DFT results

an isolated pair of neutral He and Li atoms (lowest electronic state found, relative to the separate atoms) was studied in scalar-relativistic r2SCAN (remark: not checked against measurements), where its energy relative to the separated atoms at R = 0.05 Å equals 1367.5 eV, its energy relative to the separated atoms at R = 0.07 Å equals 891.7 eV, its energy relative to the separated atoms at R = 0.1 Å equals 548.9 eV, its energy relative to the separated atoms at R = 0.125 Å equals 398.2 eV, its energy relative to the separated atoms at R = 0.15 Å equals 303.6 eV and its energy relative to the separated atoms at R = 0.2 Å equals 195.6 eV.
C(i) in α-aluminium trifluoride in R-3c (with the pure elements as reservoirs) was studied in HSE06 hybrid DFT (remark: a lower state may be missing; the guest may have taken a host atom's site; not checked against measurements), where its formation energy at the VBM for charge state +4 equals -7.46 eV.
The reaction [C4H9S]* + MoO2Cl2 → Cl* + [C4H9S]MoO2Cl at a full inhibitor layer of butanethiol (bound by BuSH + OH* → C4H9S* + H2O; 4.1 per nm²) on amorphous WO3 with 4.1 OH per nm² (a model of tungsten's native oxide) (1.46 nm² cell) was studied in r2SCAN+rVV10 (remark: not checked against measurements; from a constrained structure, not a true saddle; one patch of a glass that a learned potential made), where its transition-state energy relative to the separated reactants equals 0.78 eV and its barrier height measured from the adsorbed state equals 1.58 eV.
an isolated neutral Al–Kr atom pair (lowest electronic state found, classical scattering by the repulsive part of the potential, by centre-of-mass energy) was studied in scalar-relativistic PBE0 (remark: not checked against measurements), where its transport cross section at 100 eV equals 3.79 Å², its transport cross section at 300 eV equals 2.06 Å², its transport cross section at 1000 eV equals 0.999 Å² and its transport cross section at 3000 eV equals 0.456 Å².
Within HSE06 hybrid DFT, Cu(Ge) in germanium (Ge) (with the pure elements as reservoirs) (remark: an unsure finite-size correction; not checked against measurements) is found to have a formation energy (EF = Eg/2) of 1.63 eV, a stable charge state q at midgap EF of -1 e, a formation energy at the VBM for charge state -1 of 2.01 eV, a formation energy at the VBM for charge state -2 of 2.49 eV and a formation energy at the VBM for charge state -3 of 3.23 eV.
Al(Si) in zirconium(IV) silicate (ZrSiO4) in I41/amd was studied in r2SCAN meta-GGA, where its number of singly occupied orbitals in the 0 charge state equals 1 and its number of singly occupied orbitals in the -1 charge state equals 0.0.
Within RPBE//rev-vdW-DF2, an adlayer of atomic Cl on Si-terminated NiSi2(111) (1.15 nm² cell) (remark: not checked against measurements) is found to have a mean formation energy per adsorbate at 0.9 per nm², against Cl2(g) of -1.92 eV, a mean formation energy per adsorbate at 3.5 per nm², against Cl2(g) of -1.86 eV, a mean formation energy per adsorbate at 5.2 per nm², against Cl2(g) of -1.76 eV and a mean formation energy per adsorbate at 7.8 per nm², against Cl2(g) of -1.69 eV.
Within HSE06 hybrid DFT, the (H(i)–F(O)) defect complex in rhombohedral lanthanum aluminium oxide (in its lowest form at each charge) (remark: rough, as the host's stress is far from linear; it may have changed its form; not checked against measurements) is found to have a change in defect formation energy at -2% biaxial strain in the (001) plane for charge state 0 of 175 meV and a ΔE_form (+1% strain, uniaxial stress ∥ [100], q = 0, most stable orientation) of -198 meV.
Within ωB97M-V//PBE0-D3(BJ), the gas-phase reaction InCl3(thf) → InCl3 + THF (thf: tetrahydrofuran) (remark: this method missed its lab check) is found to have a bond dissociation energy at 298 K (as an enthalpy) of 112.5 kJ mol⁻¹, a Gibbs free energy change of the reaction at 298 K and 1 bar of 67 kJ mol⁻¹, a Gibbs free energy change of the reaction at 500 K and 1 bar of 34 kJ mol⁻¹ and a Gibbs free energy change of the reaction at 700 K and 1 bar of 1 kJ mol⁻¹.
Within r2SCAN+rVV10, an m-HfO2 (-101) slab in vacuum (P21/c, 8 cation layers) (at +3% biaxial strain, bare) (remark: not checked against measurements) is found to have an average bond length in cation layer 1 from the surface (averaged over both surfaces) of 2.040 Å, an average bond length in cation layer 2 from the surface (averaged over both surfaces) of 2.140 Å, an average bond length in cation layer 3 from the surface (averaged over both surfaces) of 2.171 Å and an average bond length in cation layer 4 from the surface (averaged over both surfaces) of 2.143 Å.
The (F(i)–Mg(Zn)) defect complex in indium gallium zinc oxide (InGaZnO4) in P2/m (Ga and Zn ordered in rows, charge 0, spin 1/2, about C1 symmetry, nucleus: Ga with 5 O at 1.88 to 2.12 Å, 3.55 Å from the atom with the most spin) was studied in HSE06 hybrid DFT (remark: a lower, rearranged state exists; the isotropic part lacks core polarization), where its ⁶⁹Ga A-tensor eigenvalue of least magnitude equals -29.8 MHz, its middle principal value of A(⁶⁹Ga) by magnitude equals -37.5 MHz and its ⁶⁹Ga principal hyperfine coupling constant (largest in magnitude) equals -38.7 MHz.
The reaction O-H* + MoO2Cl2 → O-MoO2Cl* + HCl at a full inhibitor layer of CF3COOH (bound by CF3COOH + OH* → C2O2F3* + H2O; 3.6 per nm²) on a-Al2O3 with an OH site density of 7.2 sites/nm² (1.11 nm² cell) was studied in ωB97M-V//r2SCAN+rVV10 (remark: not checked against measurements; an unconfirmed saddle; one patch of a glass that a learned potential made; the slab has a lower form), where its transition-state energy relative to the separated reactants equals 0.76 eV and its barrier height measured from the adsorbed state equals 1.53 eV.
Within r2SCAN+rVV10, one CO molecule in hydrogenated amorphous silicon, with 10% H (modelled as H12Si108) (remark: not checked against measurements; a learned potential made the glass; for the intact gas, which may also react with the glass; may be too low, as a cell with no path isn't counted; in some cells the gas is partly an ion, which semilocal DFT favours) is found to have a median of ETS − E_gas for permeation over 2 cells (TS: highest point of the easiest path through the glass, gas: free-gas reference state) of 1.85 eV, a zero-point-corrected permeation barrier (maximum along the most favorable pathway through the glass, referenced to the isolated gas-phase species, median of 2 simulation cells) of 1.90 eV, a 2-cell median of the bottleneck energy on the easiest diffusion path through the glass, relative to the most stable site of 1.72 eV and an activation energy for diffusion with ZPE correction (peak of the most favourable route through the glass, measured from the lowest-energy site, median across 2 cells) of 1.73 eV.
Within PBEsol on r2SCAN geometries, Ga on Al's site at the I2 stacking fault on (0001) in aluminium nitride (AlN) in P63mc (charge 0) (remark: not checked against measurements) is found to have an E_seg at the site nearest the fault plane, negative for binding of -0.073 eV.
Within PBE0-D3(BJ), the gas-phase reaction Ru(cymene)(tmm) → Ru(tmm) + cymene (cymene: p-cymene, tmm: trimethylenemethane) (remark: not checked against measurements) is found to have an enthalpy of reaction at 298 K of 296.2 kJ mol⁻¹ and a ΔrS at 298 K, 1 bar of 200 J/(mol K).
Within RPBE//rev-vdW-DF2, Br atom transfer from adsorbed SiBr2Cl2 to the Si-terminated (112) surface of tetragonal WSi2, leaving SiBrCl2* (remark: not checked against measurements) is found to have a reaction energy at infinite separation of the adsorbed species of -1.55 eV.
a vacuum-separated Hf0.5Zr0.5O2 (111) slab containing 5 cation planes and constructed from the non-centrosymmetric orthorhombic structure (space group Pca2_1) (polar axis c, Hf and Zr in alternate planes, with 1 × (O²⁻ added on the positive face and O²⁻ taken off on the negative face) per 45 Å² cell) was studied in r2SCAN+rVV10 (remark: not checked against measurements; it may have no barrier to the lower form; only metastable; the k-mesh can miss a band edge), where its ionization potential (IP) on the positive-polarization side equals 7.76 eV, its ionisation energy at the polarisation's negative face equals 4.82 eV, its electron affinity (positive polarization face) equals 4.95 eV, its χ (P⁻ surface) equals 2.01 eV and its calculated band gap (counting any surface states) equals 2.8 eV.
the gas-phase dissociation InCl2(OSiMe3)⁻ → InCl2⁻ + OSiMe3 was studied in ωB97M-V//ωB97X-D3(BJ) (remark: not checked against measurements), where its ΔE_diss(0 K) equals 2.66 eV.
Within r2SCAN+rVV10, tetrakis(dimethylamido)hafnium adsorbed on a full inhibitor layer of butanethiol (bound by BuSH + OH* → C4H9S* + H2O; 5.7 per nm²), less one molecule per cell, on native oxide of Co metal (wurtzite CoO(0001) model, 5.7 bridging OH groups per nm²) (1.40 nm² cell) (remark: not checked against measurements) is found to have a molecular ΔE_ads (negative for binding) of -0.57 eV.
The reaction AsH3(g) → AsH2* + H* (dissociative adsorption) at the two atoms of one dimer (bare Si and bare Si) on clean Si(001)-2×1, with one Sb atom in the nearest like top site that isn't bonded to the site (2.36 nm² cell) was studied in r2SCAN+rVV10, where its zero-point correction to Ea from the adsorbed state equals -0.08 eV, its zero-point energy correction to the transition-state energy relative to the separated reactants equals -0.01 eV, its ΔE_ZPE of adsorption, prior to reaction equals 0.07 eV and its ZPE contribution to the overall reaction energy, from the separated reactants to the product equals 0.06 eV.
Within ωB97M-V//PBE0-D3(BJ), the gas-phase reaction GeMe3(OPh) → GeMe3 + OPh (remark: not checked against measurements) is found to have a bond dissociation energy at 298 K (as an enthalpy) of 328.7 kJ mol⁻¹, a Gibbs free energy change of the reaction at 298 K and 1 bar of 274 kJ mol⁻¹, a Gibbs free energy change of the reaction at 500 K and 1 bar of 235 kJ mol⁻¹ and a Gibbs free energy change of the reaction at 700 K and 1 bar of 196 kJ mol⁻¹.
Within HISS, a carbon dangling bond back-bonded to three silicon atoms near the interface of Al2O3 with the (0001) face of 4H-SiC (1.0 Å into the 4H-SiC from interface 2, the C face, (000-1), of 4H-SiC against Al2O3, total charge +1, reaction: among the atoms of C-H + H in a bond of the channel, a step that breaks C-Si, C-H and Si-H and forms C-H, C-Si and O-Al) (remark: one path at one site in one model; a more direct path may be much lower; the same calculation in HSE06 missed its lab check) is found to have an energy of the transition state relative to the neutral dangling bond alone, H2 in the gas and a hole at the valence edge of 4H-SiC of -1.23 eV.
An In atom (with a share of the trapped electrons; neighbours O at 2.07, 2.09, 2.13 and 2.61 Å; nearest metal In at 2.75 Å; 3.02 Å from the defect) at interstitial H (charge -1; as a hydroxyl; nearest metals In at 2.6 Å, In at 2.7 Å, In at 3.0 Å, Zn at 3.0 Å and In at 3.2 Å) in a-InGaZnO (In:Ga:Zn = 4:2:3) was studied in LAK on r2SCAN geometries (remark: such values missed their lab check, which had only other elements; a learned potential made the glass; metals trap two of the electrons, and in HSE06 such forms are almost never as stable as charge +1; the sign means little, as η is near 1), where its ¹¹⁵In quadrupolar coupling constant C_Q equals -198 MHz and its asymmetry ηQ of the quadrupole coupling tensor equals 0.87.
CH2C(CH)CH2 adsorbed on RhAl(110) exposing both Al and Rh atoms was studied in rev-vdW-DF2, where its net atoms-in-molecules (AIM) charge of the adsorbate equals -1.00 e, its adsorbate-induced work function change, one adsorbate per 1.01 nm² equals -0.52 eV and its wavenumber of the stiffest harmonic adsorbate mode equals 3096 cm⁻¹.
Within RPBE ΔSCF on r2SCAN+rVV10 geometries, a surface Mo atom (bonded to 10 Mo, and to S of the adsorbate; level with the adsorbate-free surface's top heavy atom; one of 3 alike) beside reacted SOCl2 (split into S (on Mo), O (on Mo) and 2 × Cl (on Mo)) on bare Mo(110) (coverage 0.89 per nm²) (remark: other products may be lower) is found to have a Mo 3d5/2 core-level binding energy (CLBE, Fermi-level reference, aligned to one measured peak) of 227.77 eV and a Mo 3d5/2 relative binding energy (substrate line set to zero) of -0.12 eV.
gaseous MoCl2Br (name: bromodichloromolybdenum) was studied in binary-encounter-Bethe (BEB) theory on Hartree-Fock orbitals with an ωB97M-V threshold (remark: not checked against measurements; Hartree-Fock's electronic state may differ from DFT's), where its electron collisional ionisation rate coefficient in a Maxwellian plasma with kT_e = 2 eV equals 2.7e-16 m³/s, its electron collisional ionisation rate coefficient in a Maxwellian plasma with kT_e = 3 eV equals 2.5e-15 m³/s, its electron collisional ionisation rate coefficient in a Maxwellian plasma with kT_e = 5 eV equals 1.8e-14 m³/s and its electron collisional ionisation rate coefficient in a Maxwellian plasma with kT_e = 10 eV equals 9.8e-14 m³/s.
the gas-phase reaction BCpCl2 → BCpCl + Cl was studied in a collision-limit estimate on ωB97M(2)//PBE0-D3(BJ) (remark: not checked against measurements), where its log10 of the upper-bound first-order rate constant (s⁻¹) in the high-pressure limit at 200 °C equals -37.7, its log10 of the upper-bound first-order rate constant (s⁻¹) in the high-pressure limit at 300 °C equals -28.1 and its log10 of the upper-bound first-order rate constant (s⁻¹) in the high-pressure limit at 400 °C equals -21.4.
Within r2SCAN meta-GGA, the asymmetric 77° grain boundary (3 -1 0)/(1 1 0) in δ-Ni2Si (remark: may depend on the cell's size) is found to have an interfacial excess volume per unit area of 0.22 Å, a nearest-neighbor Si-Si distance (shortest) of 2.47 Å, a minimum Si-Ni distance of 2.21 Å and a nearest-neighbor Ni-Ni distance (shortest) of 2.34 Å.
the NH3(a) + Cl(a) → NH2(a) + HCl(a) step on the Si termination of TiSi(210) (axis lengths b < c < a) was studied in RPBE//rev-vdW-DF2 (remark: a lower minimum lies just before the saddle), where its activation energy Ea (reference: reactants adsorbed separately) equals 1.75 eV.
Within r2SCAN+rVV10, one ruthenium atom on an unsupported hexagonal BN monolayer with a 21.8° tilt boundary of five- and seven-membered rings, with N-N bonds (at the transition state for passing through) (remark: the highest hop lies on one face, not in the crossing) is found to have an atom height above the monolayer mid-plane of 1.88 Å, a Bader charge on the Ru atom of 0.38 e, a Hirshfeld magnetic moment of Ru of 1.98 μB, a total magnetisation of 2 μB, a shortest Ru-N distance of 1.96 Å and a shortest Ru-B distance of 2.20 Å.
Within a collision-limit estimate on CCSD(T)//PBE0-D3(BJ), the gas-phase reaction GaCpMe2 → GaMe2 + Cp (remark: not checked against measurements) is found to have a log10 of the upper-bound first-order rate constant (s⁻¹) in the high-pressure limit at 200 °C of -12.9, a log10 of the upper-bound first-order rate constant (s⁻¹) in the high-pressure limit at 300 °C of -7.3 and a log10 of the upper-bound first-order rate constant (s⁻¹) in the high-pressure limit at 400 °C of -3.3.
Within transition-state theory on RPBE//r2SCAN+rVV10, the reaction SiH2* → SiH* + H* (decomposition of an adsorbed fragment; the group's H moves to a surface Si atom that is bonded to its site) bridging neighbouring atoms of two dimers in one row (Si and Si) on otherwise bare Si(001)-2×1 with one Ge atom in the nearest like top site that isn't bonded to the site (2.36 nm² cell) (remark: r2SCAN+rVV10 missed its lab check on barriers; the reference surface relaxed to a lower form) is found to have a common logarithm of the reaction rate constant over the barrier (s⁻¹) at T = 400 °C of 7.7, a common logarithm of the reaction rate constant over the barrier (s⁻¹) at T = 600 °C of 8.9, a common logarithm of the reaction rate constant over the barrier (s⁻¹) at T = 800 °C of 9.7 and a common logarithm of the reaction rate constant over the barrier (s⁻¹) at T = 1000 °C of 10.3.